DFT results

formula	symmetry	experiment	functional	result
orthorhombic Cs2PdTe2	Pmmn	-	r²SCAN+rVV10	mass per unit volume 5.58 g/cm^3; E_compound − E_competing phases -31 meV/atom; E_coh 3.19 eV/atom
monoclinic ZnV7O16	Pm	-	DFT (r2SCAN)	mass per unit volume 4.13 g/cm^3; E_compound − E_competing phases 34 meV/atom; E_coh 5.81 eV/atom; N(EF) 0.13 per eV per atom
orthorhombic Ba3AlO3NHF	P2_12_12_1	-	r²SCAN+rVV10	mass per unit volume 5.48 g/cm^3; E_compound − E_competing phases 16 meV/atom; E_coh 5.37 eV/atom
monoclinic Pd11Ag24Po	Cm	-	DFT (r2SCAN)	mass per unit volume 10.90 g/cm^3; E_compound − E_competing phases 32 meV/atom; E_coh 3.28 eV/atom; N(EF) 0.27 per eV per atom
trigonal Sb4Te	P-3m1	-	r²SCAN+D4	mass per unit volume 6.52 g/cm^3; N(EF) 0.305 per eV per atom
tetragonal BaRh5P3	P4/nmm	-	DFT (r2SCAN)	mass per unit volume 7.59 g/cm^3; E_compound − E_competing phases 27 meV/atom; E_coh 5.29 eV/atom; N(EF) 0.34 per eV per atom
orthorhombic Mg3CdV4F16	Immm	-	r²SCAN+U	mass per unit volume 3.93 g/cm^3; E_compound − E_competing phases 20 meV/atom
MoO(PO4)	P4/n	density 4.19 g/cm³ (single crystal, X-ray density, X-ray diffraction)	r²SCAN+U	mass per unit volume 4.18 g/cm^3; E_compound − E_competing phases -22 meV/atom
Y2Hf3N6	C2/m	-	DFT (r2SCAN)	mass per unit volume 8.73 g/cm^3; E_compound − E_competing phases 32 meV/atom; E_coh 6.99 eV/atom
cubic Ba4Fe6O12(SeO4)	I-43m	-	r²SCAN+rVV10	mass per unit volume 4.06 g/cm^3; E_compound − E_competing phases 64 meV/atom; E_coh 5.30 eV/atom
trigonal IrSiTe3	P-31m	-	r²SCAN+rVV10	mass per unit volume 7.26 g/cm^3; E_compound − E_competing phases 112 meV/atom; E_coh 4.20 eV/atom
rhombohedral Ti2Pb2C	R-3m	-	DFT (r2SCAN)	mass per unit volume 8.89 g/cm^3; E_coh 4.95 eV/atom; N(EF) 0.684 per eV per atom
tetragonal HoCo2Si2	I4/mmm	-	DFT (r2SCAN)	mass per unit volume 7.90 g/cm^3; E_compound − E_competing phases -95 meV/atom; N(EF) 0.42 per eV per atom
NiWO4	P2/c	-	r²SCAN+U	mass per unit volume 7.91 g/cm^3; E_compound − E_competing phases -62 meV/atom
KMn5Ge3	P4/mmm	-	DFT (r2SCAN)	mass per unit volume 5.34 g/cm^3; E_compound − E_competing phases 69 meV/atom; E_coh 3.31 eV/atom; N(EF) 0.34 per eV per atom
tetragonal VSn3	P4_2/mnm	-	DFT (r2SCAN)	mass per unit volume 7.14 g/cm^3; N(EF) 0.608 per eV per atom
orthorhombic Si8O17	Cmm2	-	DFT (r2SCAN)	mass per unit volume 1.83 g/cm^3; E_compound − E_competing phases 38 meV/atom; E_coh 6.29 eV/atom
rhombohedral MgAl2O4	R-3m	MgAl2O4 (Fd-3m): density 3.58 g/cm³ (293 K), cohesive energy 6.101 eV per atom	DFT (r2SCAN)	mass per unit volume 3.26 g/cm^3; E_compound − E_competing phases 169 meV/atom; E_coh 5.98 eV/atom
rhombohedral BaPb7Zr7TcO24	R3	-	DFT (r2SCAN)	mass per unit volume 7.85 g/cm^3; E_compound − E_competing phases 36 meV/atom
monoclinic Sc2WO6	C2/c	-	DFT (r2SCAN)	mass per unit volume 6.30 g/cm^3; E_compound − E_competing phases 76 meV/atom; E_coh 6.81 eV/atom
orthorhombic Ca2Pt4Ge3	Cmce	-	DFT (r2SCAN)	mass per unit volume 11.11 g/cm^3; E_compound − E_competing phases 49 meV/atom; E_coh 5.11 eV/atom; N(EF) 0.44 per eV per atom
tetragonal ThMo2O8	P4/mcc	ThMo2O8 (β (orthorhombic, low-temperature), Pbca): density 5.01 g/cm³	DFT (r2SCAN)	mass per unit volume 4.48 g/cm^3; E_compound − E_competing phases 12 meV/atom; E_coh 6.33 eV/atom
D024 TiNi3	-	-	r²SCAN+rVV10	mass per unit volume 8.24 g/cm^3; E_compound − E_competing phases -101 meV/atom; E_coh 5.38 eV/atom; N(EF) 0.17 per eV per atom
K2Ba5Mg4Mn8As12	P-3m1	-	r²SCAN+rVV10	mass per unit volume 4.59 g/cm^3; E_compound − E_competing phases 127 meV/atom; E_coh 3.60 eV/atom; N(EF) 0.12 per eV per atom